r2SCAN on HSE06 geometries run on ordered Hf0.5Zr0.5O2 (No. 7), La_Zr–W_Hf center, polar orthorhombic phase, Hf and Zr in alternate (001) planes, charge 0, spin 1/2, about C1 symmetry, nucleus: O with 1 W at 2.09 Å, 2 Zr at 2.15 to 2.37 Å and 1 Hf at 2.22 Å, 2.09 Å from the atom with the most spin finished: oxygen-17 quadrupole coupling constant (QCC) = -2.07 MHz, integrated spin magnetization in the atom's Voronoi volume = 0.040 electrons
r2SCAN on HSE06 geometries run on zircon-type HfSiO4, Sb_Hf defect, charge -2, spin 1/2, about D2d symmetry, nucleus: O with 1 Si at 1.61 Å, 1 Hf at 2.13 Å and 1 Sb at 2.25 Å, 2.25 Å from the atom with the most spin, mean of 4 alike (remark: this charge is never the stable one) finished: oxygen-17 quadrupole coupling constant (QCC) = -2.86 MHz, integrated spin magnetization in the atom's Voronoi volume = 0.018 electrons
DFT (PBEsol) run on bare Ru(0001), band of the rock of CH3 bonded to N (mixed with the antisymmetric N-C stretch of CH3 bonded to N; the 2nd highest in wavenumber of 4 such; 13 modes per cell) at the reacting site after the step Ta(NMe2)5 → Ta(NMe2)4* + NMe2*, 1.0 nm² cell (remark: not checked against measurements; another conformer than in r2SCAN+rVV10; the product may have lower forms) finished: infrared intensity I_⊥ (per cell, field perpendicular to the surface plane) = 4.1 km/mol
DFT (r2SCAN) run on GaSb (F-43m) with C on 6.25% of the Sb sites (1.1×10²¹ cm⁻³), periodic array of neutral dopants, at the undoped r2SCAN+rVV10 lattice, no spin-orbit coupling (remark: not checked against measurements) finished: scattering potential of the dopant for valence band holes (product of cell volume and r.m.s. matrix element, wave vector change 0.73 Å⁻¹, 0.32 eV from the band edge) = 120 eV Å³